[HISS] FeAs2 in I4/mcm: DOS within ~0.2 eV of EF = 0.396 states/eV per atom
[PBEsol+D3] SrCd2Sn2 in I4/mmm, on the lattice of SrCd2Ge2: DOS within ~0.2 eV of EF = 0.395 states/eV per atom
[HSE06] Y2IrRh in Fm-3m: DOS within ~0.2 eV of EF = 0.301 states/eV per atom, average Fermi velocity = 5.556 10⁵ m/s
[r²SCAN] ZrNi2Si2 in I4/mmm, +2.4% biaxial strain in the (001) plane, other dimensions held: DOS within ~0.2 eV of EF = 0.530 states/eV per atom, total energy per atom referenced to zero strain = 17.91 meV per atom, direction-averaged in-plane stress σip (positive for tension) = 8.364 GPa
[r2SCAN-L] Mg2RuCd in Imm2: DOS within ~0.2 eV of EF = 0.539 states/eV per atom, average Fermi velocity = 4.209 10⁵ m/s, ħω_p (directional average) = 4.217 eV, bulk resistivity × MFP, directional mean = 13.53 10⁻¹⁶ Ω m²
[r²SCAN] MgIrZn in Amm2: DOS within ~0.2 eV of EF = 0.236 states/eV per atom, ħω_p (directional average) = 4.980 eV, bulk resistivity × MFP, directional mean = 15.68 10⁻¹⁶ Ω m²
[r2SCAN+rVV10] RhPd2Sn in P4/mmm: DOS within ~0.2 eV of EF = 0.929 states/eV per atom, average Fermi velocity = 3.098 10⁵ m/s
[GAM] Ta2Cr in P4/nmm: DOS within ~0.2 eV of EF = 1.057 states/eV per atom, G_Hill = 75.04 GPa, Hill-averaged Young's modulus = 200.8 GPa, elastic stiffness coefficient c11 = 303.3 GPa, elastic stiffness coefficient c12 = 154.3 GPa, elastic stiffness coefficient c13 = 167.6 GPa
[LDA (VWN)] MoNiGe in P-6m2: DOS within ~0.2 eV of EF = 1.088 states/eV per atom, average Fermi velocity = 2.430 10⁵ m/s
[PBEsol] hexagonal close-packed Lu, +2% biaxial strain in the (11-20) plane: DOS within ~0.2 eV of EF = 1.726 states/eV per atom, average Fermi velocity = 2.881 10⁵ m/s, ħω_p (directional average) = 4.203 eV, bulk resistivity × MFP, directional mean = 9.659 10⁻¹⁶ Ω m², total energy per atom referenced to zero strain = 7.475 meV per atom, direction-averaged in-plane stress σip (positive for tension) = 2.086 GPa
[BEEF-vdW] SrCu2 in P6/mmm: DOS within ~0.2 eV of EF = 0.373 states/eV per atom, average Fermi velocity = 7.085 10⁵ m/s, G_Hill = 20.98 GPa, Hill-averaged Young's modulus = 53.63 GPa, elastic stiffness coefficient c11 = 73.89 GPa, elastic stiffness coefficient c12 = 32.01 GPa
[HSEsol] MgAu5 in P-62m: DOS within ~0.2 eV of EF = 0.227 states/eV per atom